First-principles data

Rb2TeF8 [Imm2]
functional: DFT-r2SCAN
hole mass (along c): 48 m_e
hole mass (along a): 49 m_e

C₁₂H₁₄Cl₂O₄ [C2/c]
functional: r2SCAN+rVV10
hole mass (at 14° from [101]): 8.9 m_e
hole mass (at 13° from [10−1]): 11 m_e

Lu₂(SO₄)₃ [R-3c]
functional: DFT-r2SCAN
hole mass (in the ab plane): 10 m_e
hole mass (along c): 12 m_e

Cs₂Dy₂HfS₆ [C2/m]
functional: r2SCAN+rVV10
hole mass (along b): 0.57 m_e
hole mass (along a): 0.60 m_e
hole mass (normal to the ab plane): 32 m_e

SrPmAl₃O₇ [Cmm2]
functional: DFT-r2SCAN
hole mass (along c): 2.7 m_e
hole mass (along b): 7.0 m_e

LiPuVF6 [P-31c]
functional: r2SCAN+U
hole mass (along c): 39 m_e

Cs₂SbHCl₆ [Cm]
functional: r2SCAN+rVV10
hole mass (at 2° from c): 0.82 m_e
hole mass (at 2° from the normal to the bc plane): 2.0 m_e
hole mass (along b): 9.4 m_e

CeAcPa2O8 [I-4m2]
functional: DFT-r2SCAN
hole mass (in the ab plane): 13 m_e

Zn₂FeRh₃O₈ [R-3m]
functional: r2SCAN+U
hole mass (in the ab plane): 2.5 m_e
hole mass (along c): 3.0 m_e

Ca₂Ag₃USe₆ [C2/m]
functional: r2SCAN+rVV10
hole mass (at 15° from c): 0.88 m_e
hole mass (at 15° from the normal to the bc plane): 1.9 m_e
hole mass (along b): 2.1 m_e

MnGa₂I₂Br₆ [C2/m]
functional: r2SCAN+U+rVV10
hole mass (along b): 1.7 m_e
hole mass (at 19° from a): 8.0 m_e
hole mass (at 19° from the normal to the ab plane): 19 m_e

Th(AsO4)Br [C2/m]
functional: DFT-r2SCAN
hole mass (along c): 0.37 m_e

Ag₃CoCl₂F₆ [P-1]
functional: r2SCAN+U
hole mass (at 20° from [101]): 1.9 m_e
hole mass (at 12° from b): 3.0 m_e
hole mass (at 11° from [10−1]): 7.3 m_e

Lu(SeO₃)F [P2₁/c]
functional: DFT-r2SCAN
hole mass (at 17° from the normal to the ab plane): 1.4 m_e
hole mass (along b): 8.4 m_e
hole mass (at 17° from a): 9.4 m_e

Ca4BiAsI2 [P2/m]
functional: r2SCAN+rVV10
hole mass (along b): 0.26 m_e
hole mass (at 7° from the normal to the ab plane): 3.2 m_e
hole mass (at 7° from a): 5.6 m_e

Ba₄TiSb₄ [P4₂/nmc]
functional: r2SCAN+rVV10
hole mass (in the ab plane): 0.72 m_e
hole mass (along c): 1.0 m_e

CdGeTeO₆ [P-31c]
functional: DFT-r2SCAN
hole mass (in the ab plane): 6.1 m_e
hole mass (along c): 3.0 m_e

Rb₃YU₂Te₆ [C2/m]
functional: r2SCAN+rVV10
hole mass (along a): 5.0 m_e
hole mass (along b): 5.1 m_e

NiCo₃Cr₈S₁₆ [R3m]
functional: DFT-r2SCAN
hole mass (in the ab plane): 5.6 m_e
hole mass (along c): 6.1 m_e

MnGeO₂Br [P2₁/m]
functional: r2SCAN+U+rVV10
hole mass (along b): 2.9 m_e
hole mass (at 3° from the normal to the ab plane): 6.5 m_e
hole mass (at 3° from a): 8.1 m_e

Rb₂Ga₂Se₃ [C2/m]
functional: r2SCAN+rVV10
hole mass (normal to the ab plane): 0.31 m_e
hole mass (along b): 2.0 m_e
hole mass (along a): 2.1 m_e

ScGeTaO₆ [P4₂nm]
functional: DFT-r2SCAN
hole mass (in the ab plane): 1.8 m_e
hole mass (along c): 2.2 m_e

Sr₂AgGaF₈ [C2/m]
functional: DFT-r2SCAN
hole mass (along a): 2.1 m_e
hole mass (normal to the ab plane): 12 m_e
hole mass (along b): 45 m_e

CsOsCl₆ [R-3m]
functional: r2SCAN+rVV10
hole mass (in the ab plane): 7.3 m_e
hole mass (along c): 21 m_e